Simulation summary

Formula; Symmetry; experiment; Method; Result
Be2Co4Al2O11; C2/c; -; PBEsol; bulk modulus B 206 GPa
NaRhBi; I4/mmm; -; r2SCAN+rVV10; bulk modulus B 46 GPa
HfMnSi; Pnma; -; SCAN; cell volume per atom 15.4 Å³/atom
LiZn2InTe4; P222_1; -; r2SCAN+rVV10; ΔH_f -0.63 eV per atom
KCuPtS3; P63/mcm; -; r2SCAN; magnetization M 0.00 Bohr magnetons per atom
L21 Cu2TiIn; -; -; HSE06; ΔH_f -0.14 eV per atom
KLi2Ba2F7; I4/mmm; -; r2SCAN+rVV10; cell volume per atom 14.4 Å³/atom
LiVO2(OH)2; C2; -; r2SCAN+rVV10; "density 2.45 g/cm^3; E_hull (compound itself excluded from the hull) 49 meV atom⁻¹; cohesive energy of the solid 4.78 eV per atom"
Zn16Ge15BiSb31Po; P1; -; HSEsol; "density 5.80 g/cm^3; E_hull (compound itself excluded from the hull) 41 meV atom⁻¹"
CaY5Be4P8ON21; Cm; -; r2SCAN; ΔH_f -1.34 eV per atom
SrSO4 (strontium sulfate); Cmcm; SrSO4 (celestite, Pnma): shear modulus 21.5 GPa (single crystal, 298 K, isotropic aggregate value); r2SCAN; "shear modulus G 24 GPa; modulus of elasticity in tension 64 GPa"
HfTa7O20; P1; -; r2SCAN; ΔH_f -3.05 eV per atom